Computed values

[ωB97M-V with measured sublimation enthalpies] reaction 2 Al(CH3)3(g) + 5 MoO2Br2(g) → Mo(s) + 4 MoOBr2(g) + 2 AlBr(g) + 6 CO(g) + 9 H2(g) (remark: this method missed its lab check): reaction enthalpy at 298 K = 12.26 eV
[ωB97M(2) with measured sublimation enthalpies] the reaction Rh(MeCp)(chd)(g) + 33/2 H2(g) → Rh(s) + 12 CH4(g), chd: 1,3-cyclohexadiene (remark: the same calculation in ωB97M-V missed its lab check): reaction enthalpy at 298 K = -11.65 eV
[ωB97M(2) with measured sublimation enthalpies] reaction Ru(acac)2(CO)2(g) + 3 AlH3(N(CH3)3)(g) → Ru(s) + 3 AlH2(acac)(g) + 3/2 N(CH3)3(g) + 3/2 HCN(g) + 4 H2(g), acac: acetylacetonate (remark: the same calculation in ωB97M-V missed its lab check): reaction enthalpy at 298 K = -1.09 eV
[CCSD(T) with measured sublimation enthalpies] reaction Ir(acac)(CO)2(g) + 9/4 N2H4(g) → Ir(s) + 4 CO(g) + 2 H2(g) + 9/4 N2(g) + 3 CH4(g), acac: acetylacetonate: reaction enthalpy at 298 K = -2.19 eV